monoclinic Cu₂HgGeSSe₃ (Cm), (010) surface plane, 8.0 Å film by r2SCAN => ionization potential 5.70 eV
tetragonal Ru₂Rh₃CoAl₆ (I4/mmm), neutral missing Rh atom (v_Rh) (14-fold site), 24-atom cell, from the pure elements by HSE06 (remark: doubtful: it includes the strain energy of another functional's geometry) => formation energy 3.21 eV
cubic Nb₃V (Fm3̄m), (110) surface plane, 4.5 Å film by HLE17 => density of states within about 0.2 eV of the Fermi level 1.591 states/eV per atom
hexagonal ZrTiPd₆ (P6₃/mmc) by optB88-vdW => density of states within about 0.4 eV of the Fermi level 0.377 states/eV per atom
orthorhombic Sc₇InN₈ (Pmmm), neutral In-on-Sc antisite (In_Sc) (site 1 of 4), 32-atom cell, from the pure elements by r2SCAN => formation energy 4.79 eV
FePd4 (I4/m) by r²SCAN+rVV10 => magnetic moment 0.91 μB/atom
tetragonal Sc₃TiIr₄ (P4/mmm), neutral missing Ir atom (v_Ir) (next to 6 Ir, 4 Sc and 4 Ti), 32-atom cell, from the pure elements by LDA (remark: doubtful: it includes the strain energy of another functional's geometry) => formation energy 2.66 eV
rhombohedral GeSb₂Te₄ (R3m), B dopant on a Sb site (B_Sb) (site 1 of 2), 1 in 8 by r²SCAN+rVV10 => lattice constant a 4.178 Å, lattice constant c 43.40 Å, mean distance from the doped site to its 6 nearest neighbours 2.868 Å, change in volume per atom -0.937 %
monoclinic Ag₃Sc₂AlO₆ (C2/m) by LDA => formation energy -2.56 eV/atom
CrRh₈, slab cut parallel to the (100) plane, about 8 Å thick ({110} on the underlying cubic axes), with Co for the outermost Rh by PBEsol (remark: doubtful) => density of states within about 0.2 eV of the Fermi level 1.396 states/eV per atom, spin polarisation near the Fermi level -23.27 %, largest spin moment on one atom 1.980 μB
monoclinic K₂PbZrSe₄ (P2/m), neutral Se self-interstitial (Seᵢ), 32-atom cell, from the pure elements by SCAN (remark: doubtful: it includes the strain energy of another functional's geometry) => formation energy 1.18 eV
rhombohedral MgHf₂Pt₄Zn (R3̄m), (101̄0) surface plane, 6.5 Å film by HISS => density of states within about 0.2 eV of the Fermi level 0.338 states/eV per atom
B2 RhAl by MS0 => density of states within about 0.4 eV of the Fermi level 0.279 states/eV per atom
ZrCoGa (P-62m), (10-10) surface, 13.9 Å film by PBEsol => calculated band gap 0.00 eV
ZrTiFe2 (P4/mmm), (110) surface, 8.5 Å film by PET-OMat-S (machine-learned potential) => surface energy 1.97 J/m2
monoclinic Cd₂HgZn₂S₅ (Cm), (010) surface plane, 6.0 Å film by PBEsol => electron affinity 4.13 eV